compound & symmetry & experiment & method & calculated band gap [eV] \\
\hline
zinc(II) oxide & F-43m & band gap = 3.27 eV (zinc blende) & GW (G₀W₀@LDA) & 2.22 \\